Within RPBE on rescaled r2SCAN geometries, a suspended (111)-oriented film, 1.98 nm in thickness, of titanium disilicide (TiSi₂) [Fddd, no. 70] ([11̄0] transport at 300 K, thickness of 32 atomic layers, both outermost layers Si, each 0.28 Å from the subsurface Si layer as cut, lattice parameters ordered a < b < c) (remark: not checked against measurements; partly reconstructed from the ideal cut) is found to have a G_ball/W (ΔE_F = -0.2 eV) of 12.9 G₀/nm, a G_ball/W (ΔE_F = -0.1 eV) of 12.3 G₀/nm, a G_ball/W (ΔE_F = +0.1 eV) of 9.75 G₀/nm and a G_ball/W (ΔE_F = +0.2 eV) of 8.64 G₀/nm. A suspended (0001)-oriented film, 1.73 nm in thickness, of osmium (Os) [P6₃/mmc, no. 194] (at 300 K, for charge transport in the [11̄00] direction in a slab of 8 atomic planes) was studied in PBEsol on rescaled r2SCAN geometries (remark: not checked against measurements), where its G_ball/W (ΔE_F = -0.2 eV) equals 27.9 G₀/nm, its G_ball/W (ΔE_F = -0.1 eV) equals 29.2 G₀/nm, its G_ball/W (ΔE_F = +0.1 eV) equals 29.9 G₀/nm and its G_ball/W (ΔE_F = +0.2 eV) equals 30.1 G₀/nm.